DFT results

CHGNet 0.3.0 (machine-learned potential) gives Fe2OF3 (Pmn21) (remark: not the ground state) an average volume per atom of 12.2 Å³/atom.

PBEsol gives TiGeSi₂O₈ (P3m1, No. 156) an average volume per atom of 19.6 Å³/atom.

PBEsol gives Na₅LiS₆ (Amm2, No. 38) (+2.4% biaxial strain parallel to (010)) an average volume per atom of 21.7 Å³/atom.

LDA gives GeSb2Se2Te2 (Imm2) an average volume per atom of 27.9 Å³/atom.

PBEsol gives SnSiO₄ (I4̄, No. 82) (+1% biaxial strain parallel to (110)) an average volume per atom of 18.1 Å³/atom.

Stillinger-Weber (force field) predicts that Zn₄S₂SeTe (P3m1, No. 156) (P3m1 ordered phase, 30% dissimilar pairs) has an average volume per atom of 23.0 Å³/atom.

PET-OMat-S (machine-learned potential) predicts that Zn₆SSe₄Te (P3m1, No. 156) has an average volume per atom of 24.0 Å³/atom.

MEAM (force field) gives MnFe3 (C2/m) (+1.5% uniaxial strain along [001]) an average volume per atom of 12.0 Å³/atom.

vdW-DF-cx predicts that Li₂TlSe₂ (I4/mmm, No. 139) has an average volume per atom of 22.5 Å³/atom.

r2SCAN predicts that HfZrTiN₃ (P3m1, No. 156) (-1.6% biaxial strain parallel to (0001)) has an average volume per atom of 10.9 Å³/atom.

LDA predicts that Co4B3 (C2/c) has an average volume per atom of 7.8 Å³/atom.

PBEsol gives TaMnPb₂Si₂ (C2/m, No. 12) an average volume per atom of 19.2 Å³/atom.

PET-OMat-S (machine-learned potential) predicts that WAl (P6̄m2, No. 187) has an average volume per atom of 15.7 Å³/atom.

PBEsol gives SrHfO3 (Imma) an average volume per atom of 13.4 Å³/atom.

PET-OMat-S (machine-learned potential) predicts that GeSiO₄ (P2₁, No. 4) (-0.5% biaxial strain parallel to (001)) has an average volume per atom of 15.3 Å³/atom.

MACE-MPA-0 (machine-learned potential) gives In₅Al₂P₂As₅ (R3m, No. 160) an average volume per atom of 26.9 Å³/atom.